Calculated properties

r2SCAN+rVV10 predicts that Mn4Fe(OH)10F9·2H2O (space group P1, #1) has a shear modulus of 20 GPa and a Young modulus of 51 GPa.